Calculated properties

We ran GGA-PBEsol on the (010) face of magnesium zinc oxide Mg3ZnO4 (C2/m) (6.0-Å-thick slab) and found that its electron affinity (EA) is 3.3 eV.
We ran r²SCAN on a (11-20)-oriented NbSi3C4 surface (R3m) (6.3-Å-thick slab) and found that its electron affinity (EA) is 4.2 eV.
We ran GGA-PBEsol on a (11-20)-oriented CuPt-ordered In2AsSb surface (6.7-Å-thick slab) and found that its electron affinity (EA) is 4.5 eV.
When a (110)-oriented zinc blende SiSn surface (H-terminated 12.7 Å slab) is calculated with LAK, the electron affinity (EA) is 3.2 eV.
We ran PBE+rVV10L on a (100)-oriented Ga2AlSbAs2 surface (Imm2) (8.3-Å-thick slab) and found that its electron affinity (EA) is 4.1 eV.
We ran HSE on the (11-20) face of calcium zinc phosphide CaZn2P2 (P-3m1) (4.0-Å-thick slab) and found that its electron affinity (EA) is 2.6 eV.
In the lab, CuInSe2 (I-42d) shows an electron affinity of 4.6 eV. We ran HSE on a (110)-oriented chalcopyrite CuInSe2 surface (6.1-Å-thick slab) and found that its electron affinity (EA) is 4.3 eV.
When a (010)-oriented K4HfCS6 surface (Imm2) (5.7-Å-thick slab) is calculated with HSE06@PBE, the electron affinity (EA) is 1.8 eV.